DFT results

Compound  Space group  System  Functional  Result
V₄NiB₄  C2/m  -  GGA-PBEsol  bulk resistivity at room temperature 24.5 μΩ-cm
Mg₈Ni₃Mn₂O₁₃  P1  (103) facet  r²SCAN  surface energy σ 1.02 J/m^2
K₂Cd₆Te₇  P4₂nm  -  r2SCAN+rVV10  incompressibility 24 GPa
VW  Cmmm  (011) facet  GGA-PBEsol  surface energy σ 3.49 J/m^2